First-principles data

1. alpha-quartz silica in P3221, complex formed by a substitutional gallium impurity at the silicon site and a substitutional magnesium impurity at the silicon site (Ga_Si–Mg_Si), most stable geometry for each charge state: DFT-r2SCAN (remark: depends on the cell's size; not checked against measurements) pressure coefficient of the transition level's height above the valence band (0/-1) 103 meV/GPa, pressure coefficient of the transition level's depth below the conduction band (0/-1) -10 meV/GPa
2. bixbyite In2O3 in Ia-3, C on O's site next to Ga on In's site, charge +3, spin 1/2, on the In site with 6 O at a mean 2.19 Å, about C1 symmetry, nucleus: O with 4 In at 2.13 to 2.34 Å, 2.13 Å from the atom with the most spin: DFT-HSE06 (remark: probably depends on the cell's size) principal ¹⁷O hyperfine value (smallest in size) -73.2 MHz, principal ¹⁷O hyperfine value (middle in size) -74.0 MHz, principal ¹⁷O hyperfine value (largest in size) -84.5 MHz, core-polarization part of the isotropic ¹⁷O hyperfine coupling 0.80 MHz